formula & symmetry & system & method & result \\
\hline
Ti2MnPt2CuIn2 & P-4m2, No. 115 & lattice parameters set to Ti2MnPt2CuAl2 values & GGA-PBEsol & average nearest-neighbor distance 2.595 angstrom; average nearest-neighbor distance at the 8-coordinate In site 2.615 angstrom \\
Sr2Pt3LiAs4 & P-4m2 & on the lattice of Sr2Pt3LiSb4 & r²SCAN & average nearest-neighbor distance 2.848 angstrom; average first-shell bond length around the As site 2.702 angstrom \\